DFT results

r²SCAN with HSE06 band edges gives interstitial O in ZnSn2O5 (space group Cmcm) (in the growth that favours it most) a defect formation energy at mid-gap of 2.57 eV.
r²SCAN+rVV10 gives the (010) surface of Sr2GaAsSe5 (space group Cmc21) (ending in AsSe over Se) a position of filled surface states above the valence band edge of 0.28 eV, an onset of empty surface states below the bulk CB edge of 0.22 eV and a tensile surface stress τ averaged over in-plane directions of 0.4 N/m.
r²SCAN with HSE06 band edges predicts that Bi-site Pb in Rb<sub>2</sub>Bi<sub>2</sub>(SeO<sub>3</sub>)<sub>3</sub>F<sub>2</sub> (space group Cm) (Wyckoff position 2a (0.71, 0, 0.18)) has an ε(1+/0) − E<sub>v</sub> of 0.90 eV, an E<sub>c</sub> − ε(1+/0) of 3.63 eV, an ε(0/1-) − E<sub>v</sub> of 1.09 eV and an E<sub>c</sub> − ε(0/1-) of 3.44 eV.
r2SCAN meta-GGA gives Ba and Zn on each other's sites in Ba2ZnO3 (space group C2/c) (charge: 0) (remark: ends as another defect, in which an exchanged atom lies far from the site that it was given) a ΔE for site exchange of a nearby atom pair of 3.14 eV.
r2SCAN meta-GGA predicts that hexagonal Li<sub>3</sub>P (0001) (space group P6<sub>3</sub>/mmc) (top layer Li, then LiP) has a surface energy γ of 0.52 J/m².
r2SCAN meta-GGA gives Ta diffusing interstitially in HfO<sub>2</sub> (space group P2<sub>1</sub>/c) (monoclinic, doubly positive, unpaired electrons: 1) a migration barrier along [1 0 1] of 2.70 eV and an upper limit on E<sub>mig</sub> for 3D diffusion of 2.97 eV.
HSE06 hybrid DFT predicts that Sb<sub>2</sub>Se<sub>3</sub> (110) (space group Fdd2) (top layer SbSe, then Se, from the bulk band edges) has an EA of 4.13 eV. Measurements on Sb2Se3 (Pnma) find an electron affinity of 4.15 eV.
r²SCAN with HSE06 band edges predicts that a Mg-on-Ba antisite in BaMgO<sub>2</sub> (space group Cmcm) has a zero-phonon line (ZPL) for electron capture at q = +1 of 3.98 eV, a Franck–Condon shift for electron capture at charge +1 of 0.89 eV, a ⟨ħω⟩ (e⁻ capture, initial q = +1) of 48 meV, a lower-bound Huang-Rhys factor for capture of an electron by the defect with charge +1 of 18.4, a classical electron capture barrier ΔE<sub>b</sub> (initial charge +1) of 2.69 eV and a peak photon energy emitted if electron capture by the +1 charge state is radiative of 3.09 eV.
r²SCAN+U gives Mn<sub>3</sub>(AsO<sub>4</sub>)<sub>2</sub> (011) (space group P2<sub>1</sub>/c) (top layer half a layer of O, then Mn, half a layer of O and As) a tensile surface stress τ averaged over in-plane directions of 0.3 N/m.
r2SCAN meta-GGA gives a random alloy of Mg1.476Ni0.524Si (space group Fm-3m) (remark: The cell didn't keep the structure that is given, since its atoms moved up to 1.8 Å from their sites, so its values are those of a distorted form) an E<sub>form</sub> of -0.12 eV atom⁻¹.
r²SCAN+rVV10 with HSE06 band edges predicts that H in an interstitial position in BaTe (space group P6<sub>3</sub>/mmc) has an ε(1+/1-) − E<sub>v</sub> of 0.73 eV and an E<sub>c</sub> − ε(1+/1-) of 1.28 eV.
r2SCAN meta-GGA gives Ca<sub>2</sub>PdAl<sub>3</sub> (0001) (space group P6<sub>3</sub>/mmc) (top layer Ca, then 3 Al) a work function of 1.56 eV.
r²SCAN with HSE06 band edges gives Si on P's site in Li3P7 (space group P212121) (site 4a at 0.03 0.94 0.57) (remark: further charges may be stable) an ε(0/1-) − E<sub>v</sub> of 0.62 eV and an E<sub>c</sub> − ε(0/1-) of 1.92 eV.
r²SCAN with HSE06 band edges gives In-site Tb in CuInSeS (space group Cc) (at the defect's most favorable μ limit) a defect formation energy ΔH<sub>D</sub>,q (q = 0, E<sub>F</sub> = E<sub>V</sub>) of 1.17 eV.
r²SCAN+rVV10 predicts that orthorhombic PdSe<sub>2</sub> has an E<sub>form</sub> of -0.31 eV atom⁻¹.
r2SCAN meta-GGA gives O-site N next to an Y vacancy in cubic Y<sub>2</sub>O<sub>3</sub> (remark: N_O–v_Y(-4) may not be converged) a minimum energy found with respect to the nearest pair for charge -4 and defect–defect distance 4.19 Å of -0.83 eV, a minimum energy found with respect to the nearest pair for charge -4 and defect–defect distance 4.33 Å of -0.73 eV and a minimum energy found with respect to the nearest pair for charge -4 and defect–defect distance 4.72 Å of -0.75 eV.